First-principles data

pristine InAs (110) facet, Hf atom (in Cl3Hf; bonded to 3 Cl, and to As of the surface) of the adsorbed product of the step HfCl4 → HfCl3* + Cl*, θ = 0.64 nm⁻² by r2SCAN on r2SCAN+rVV10 geometries (remark: the product may have lower forms; less sure, as electrons probably drifted into a level that the hole pulls down) → final-state Bader charge of Hf, including the core-hole charge 1.94 e, Bader electrons gained by the adsorbate upon core-hole creation (overestimates the charge transfer) 0.73